At the RPBE level, the (100) orthorhombic GdNiSn2 surface (space group No. 62) shows an E_ads(O) from RPBE of -1.68 eV, an E_ads(C) from RPBE of 2.45 eV and a DFT-RPBE ΔΔE_ads(C − O) of 4.13 eV. According to r2SCAN+rVV10, rhombohedral ordered Mg0.5Cd0.5Te (space group No. 166) has a cell volume per atom of 26.9 Å3/atom. At the RPA, on RPBE's structures level, the (20-1) monoclinic AlWO4 surface (space group No. 12) (sites: 1) shows a RPA adsorption energy of CO of -0.57 eV. At the r2SCAN level, cubic PtZnSn (space group No. 216) shows a B_0 of 122 GPa. According to HSE06, hexagonal MgPtO2(OH)2 (space group No. 176) has a theoretical E_g^dir of 3.65 eV. According to r2SCAN, hexagonal Tb2Tc3Ga (space group No. 194) has a B_0 of 152 GPa. At the r2SCAN level, Na2VO3 (space group Cmc21) shows an enthalpy of formation of -2.31 eV atom⁻¹. According to r2SCAN, monoclinic RbTlCuNbOTe3 (space group No. 14) has a modulus of elasticity in shear of 6 GPa and a Young's modulus of 15 GPa.